DFT results

Calculations on the reaction Al* + 3 F* + Hhfac(g) → Al vacancy + AlF2(hfac)(g) + HF(g) at a top Al atom (originally bonded to 5 F) on α-AlF<sub>3</sub>(11-20) (1.39 nm² surface cell) with HSE06-D3(BJ)//r2SCAN+rVV10 (remark: r2SCAN+rVV10 missed its lab check on which materials etch) yield a total reaction energy per atom removed of 2.97 eV. With HSE06-D3(BJ)//r2SCAN+rVV10, we obtain for the reaction Al* + 3 F* + 3 HBr(g) → Al vacancy + AlBr3(g) + 3 HF(g) at a top Al atom (originally bonded to 3 O and 3 F) on fluorinated α-Al2O3(0001), with 15.3 F per nm² (1.37 nm² cell) (remark: r2SCAN+rVV10 missed its lab check on which materials etch) a total reaction energy per atom removed of 4.99 eV. With RPBE//r2SCAN+rVV10, we obtain for the reaction Hf* + 4 F* + SiI4(g) → Hf vacancy + HfF3I(g) + SiFI3(g) at a top Hf atom (originally bonded to already come out onto the surface, 6.3 Å from its site, and has 6 F) on fluorine-terminated m-HfO<sub>2</sub>(-111) with a F surface density of 18.3 nm⁻² (1.31 nm² supercell with the surface rebuilt) (remark: r2SCAN+rVV10 missed its lab check on which materials etch; the surface has many rebuilt forms, and lower ones may exist; the surface is metastable, as it has a lower form) a total reaction energy per atom removed of 0.91 eV. Calculations on the reaction Zn* + 2 F* + HNMe2(g) → Zn vacancy + ZnF(NMe2)(g) + HF(g) at a top Zn atom (originally bonded to 4 F and 1 O) on fluorinated wurtzite ZnO(10-10), with 11.9 F per nm² (1.34 nm² cell) with rev-vdW-DF2//r2SCAN+rVV10 (remark: r2SCAN+rVV10 missed its lab check on which materials etch; the surface is metastable, as it has a lower form) yield a total reaction energy per atom removed of 2.73 eV. Calculations on the reaction Zr* + 4 F* + 4 Hhfac(g) → Zr vacancy + Zr(hfac)4(g) + 4 HF(g) at a top Zr atom (originally bonded to 6 F) on (100) surface of β-ZrF<sub>4</sub> (1.54 nm² surface cell) with HSE06-D3(BJ)//r2SCAN+rVV10 (remark: r2SCAN+rVV10 missed its lab check on which materials etch) yield a total reaction energy per atom removed of 2.69 eV. With rev-vdW-DF2//r2SCAN+rVV10, we obtain for the etch reaction NiCl2(s) + 2 Hacac(g) → Ni(acac)2(g) + 2 HCl(g) of bulk solid NiCl<sub>2</sub> (R-3m) (remark: only r2SCAN+rVV10 has a lab check's verdict; another spin state is close in energy) a total reaction energy per atom removed of 1.15 eV. Calculations on the reaction Zr* + 4 F* + 3 Hhfac(g) → Zr vacancy + ZrF(hfac)3(g) + 3 HF(g) at a top Zr atom (originally bonded to already come out onto the surface, 6.4 Å from its site, and has 6 F) on fluorine-terminated m-ZrO<sub>2</sub>(-111) with a F surface density of 18.0 nm⁻² (1.33 nm² supercell with the surface rebuilt) with HSE06-D3(BJ)//r2SCAN+rVV10 (remark: r2SCAN+rVV10 missed its lab check on which materials etch; the surface has many rebuilt forms, and lower ones may exist; the surface is metastable, as it has a lower form) yield a total reaction energy per atom removed of 2.08 eV. With ωB97M-V//r2SCAN+rVV10, we obtain for the reaction Sn* + 4 F* + PMe3(g) → Sn vacancy + SnF4(PMe3)(g) at a top Sn atom (originally bonded to 6 F) on SnF<sub>4</sub> (001) surface (1.65 nm² surface cell) (remark: not checked against measurements) a total reaction energy per atom removed of 2.88 eV. Calculations on the reaction Ga* + 3 F* + Hacac(g) → GaF2(acac)(g) + HF(g) at the added Ga atom (originally bonded to 6 F) on GaF<sub>3</sub>(01-12) + 1 GaF<sub>3</sub> unit (2.01 nm² surface cell) with r2SCAN+rVV10 (remark: this method missed its lab check on which materials etch) yield a total reaction energy per atom removed of 1.91 eV. Calculations on the etch reaction HfF4(s) + HBr(g) → HfF3Br(g) + HF(g) of bulk HfF4 (C2/c) with ωB97M-V//r2SCAN+rVV10 (remark: only r2SCAN+rVV10 has a lab check's verdict) yield a total reaction energy per atom removed of 2.95 eV. With ωB97M-V//r2SCAN+rVV10, we obtain for the etch reaction InF3(s) + PMe3(g) → InF3(PMe3)(g) of bulk solid InF<sub>3</sub> (R-3c) (remark: only r2SCAN+rVV10 has a lab check's verdict) a total reaction energy per atom removed of 1.87 eV. With r2SCAN+rVV10, we obtain for the reaction Zr* + 4 F* + Hacac(g) → Zr vacancy + ZrF3(acac)(g) + HF(g) at a top Zr atom (originally bonded to 6 F) on (100) surface of β-ZrF<sub>4</sub> (1.54 nm² surface cell) (remark: this method missed its lab check on which materials etch) a total reaction energy per atom removed of 3.22 eV. Calculations on the reaction La* + 3 Cl* + 3 H2(g) → La vacancy + LaH3(g) + 3 HCl(g) at a top La atom (originally bonded to 8 Cl) on LaCl<sub>3</sub> (10-10) surface (1.96 nm² surface cell) with r2SCAN+rVV10 (remark: this method missed its lab check on which materials etch) yield a total reaction energy per atom removed of 12.45 eV. Calculations on the reaction In* + 3 F* + 2 Hhfac(g) → In vacancy + InF(hfac)2(g) + 2 HF(g) at a top In atom (originally bonded to 3 O and 3 F) on fluorinated In<sub>2</sub>O<sub>3</sub>(111) surface of the bixbyite phase at a F coverage of 3.4 nm⁻² (1.78 nm² surface cell) with ωB97M-V//r2SCAN+rVV10 (remark: r2SCAN+rVV10 missed its lab check on which materials etch) yield a total reaction energy per atom removed of 5.31 eV. Calculations on the etch reaction NiO(s) + 2 Hhfac(g) → Ni(hfac)2(g) + H2O(g) of bulk solid NiO (Fm-3m) with ωB97M-V//r2SCAN+rVV10 (remark: only r2SCAN+rVV10 has a lab check's verdict; a structure isn't fully relaxed; another spin state is close in energy) yield a total reaction energy per atom removed of 0.45 eV. Calculations on the etch reaction YF3(s) + pyridine(g) → YF3(py)(g) (py = pyridine) of bulk solid YF<sub>3</sub> (Pnma) with HSE06-D3(BJ)//r2SCAN+rVV10 (remark: only r2SCAN+rVV10 has a lab check's verdict) yield a total reaction energy per atom removed of 3.04 eV. With RPBE//r2SCAN+rVV10, we obtain for the reaction Al* + 3 F* + 2 NH3(g) → Al vacancy + AlF3(NH3)2(g) at a top Al atom (originally bonded to 4 F and 2 O) on amorphous AlOF (in a rebuilt form of the surface, 1.39 nm² cell) (remark: not checked against measurements; one site of one small amorphous model) a total reaction energy per atom removed of 0.93 eV. Calculations on the reaction Ga* + 3 F* + Hhfac(g) → Ga vacancy + GaF2(hfac)(g) + HF(g) at a top Ga atom (originally bonded to 3 F and 2 O) on fluorinated β-Ga<sub>2</sub>O<sub>3</sub>(010) with 11.6 F/nm² (1.37 nm² surface cell) with rev-vdW-DF2//r2SCAN+rVV10 (remark: r2SCAN+rVV10 missed its lab check on which materials etch; the surface is metastable, as it has a lower form) yield a total reaction energy per atom removed of 3.30 eV. Calculations on the etch reaction MgCl2(s) + 2 Hacac(g) → Mg(acac)2(g) + 2 HCl(g) of bulk solid MgCl<sub>2</sub> (R-3m) with r2SCAN+rVV10 yield a total reaction energy per atom removed of 1.54 eV. Calculations on the reaction La* + 3 F* + 2 HNMe2(g) → La vacancy + LaF(NMe2)2(g) + 2 HF(g) at a top La atom (originally bonded to 9 F) on LaF<sub>3</sub> (0001) surface (1.33 nm² surface cell) with r2SCAN+rVV10 (remark: this method missed its lab check on which materials etch) yield a total reaction energy per atom removed of 9.34 eV. With ωB97M-V//r2SCAN+rVV10, we obtain for the etch reaction ScF3(s) + 2 CH3OH(g) → ScF(OCH3)2(g) + 2 HF(g) of bulk ScF3 (Pm-3m) (remark: only r2SCAN+rVV10 has a lab check's verdict) a total reaction energy per atom removed of 4.80 eV. Calculations on the reaction Ir* + HCOOH(g) → Ir(HCOO)(g) + 0.5 H2(g) at the added Ir atom (originally bonded to 3 Ir) on adatom on Ir(111) (1.59 nm² surface cell) with r2SCAN+rVV10 (remark: not checked against measurements; another spin state is close in energy) yield a total reaction energy per atom removed of 4.69 eV. With RPBE//r2SCAN+rVV10, we obtain for the etch reaction Ni(s) + 2 Hhfac(g) → Ni(hfac)2(g) + H2(g) of bulk Ni (Fm-3m) (remark: only r2SCAN+rVV10 has a lab check's verdict; a structure isn't fully relaxed; another spin state is close in energy) a total reaction energy per atom removed of 0.46 eV. With r2SCAN+rVV10, we obtain for the etch reaction Ru(s) + 3 HCOOH(g) → Ru(HCOO)3(g) + 1.5 H2(g) of bulk Ru (P63/mmc) a total reaction energy per atom removed of 2.31 eV.